rhombohedral GeSe in R3m by hybrid DFT (HSE06) => formation energy -0.18 eV per atom; vs experiment: GeSe (Pnma): formation enthalpy -50.3 kJ/mol (298.15 K)
rhombohedral ScAlO3 in No. 160 by HSEsol => formation energy -3.50 eV per atom